{"formula": "amorphous SiO2 with a surface OH density of 4.1 nm⁻²", "case": "band of the Si-O stretch of OH bonded to Si (mixed with the bend of OH bonded to Si; one mode per cell) at the reacting site after the step O-H* + Si(nPr)Cl3 → O-Si(nPr)Cl2* + HCl, 1.5 nm² cell", "xc": "r2SCAN+rVV10", "remark": "one small patch, and a learned potential made the glass; the product may have lower forms", "mean length of the bonds involved in the stretch [Å]": 1.627, "Cartesian interatomic force constant along the bond [eV/Å²]": 26.4, "contrib. of named motion to band [%]": 36}